DFT results

MACE-MPA-0 (machine-learned potential) run on Ru4RhAl5 (space group P4/mmm), Co substituting for Ru (site 1 of 2), 1 in 16 finished: ΔE_sub = 0.1 eV